SevenNet-l3i5 (machine-learned potential) run on Co₇RuNi₂ (space group P3m1, no. 156) finished: mean atomic volume = 11 Å³ per atom